Simulation summary

| formula | space group | case | theory | remark | result |
|---|---|---|---|---|---|
| 3C-SiC | F-43m | As on Si's site, charge +1, no free-carrier scattering, 1e20 defects/cm³ | PBEsol (partly with r2SCAN force constants) + T-matrix and Boltzmann transport | the same calculation in r2SCAN missed its lab check on dopants that give free carriers; the defect's scattering is probably a little low; may not be converged in the phonon mesh | lattice thermal conductivity at room temperature with defect scattering from force-constant changes only 466 W m⁻¹ K⁻¹ |
| cubic carbon | No. 227 | boron interstitial defect (B$_\text{i}$), charge state -1, free-carrier scattering neglected, defect concentration 1 × 10²⁰ cm⁻³ | PBEsol (partly with r2SCAN force constants) + T-matrix and Boltzmann transport | the same calculation in r2SCAN missed its lab check on dopants that give free carriers; from a small supercell, whose images affect the defect strongly | lattice thermal conductivity at room temperature with defect scattering from force-constant changes only (defect mass neglected) 796 W m⁻¹ K⁻¹ |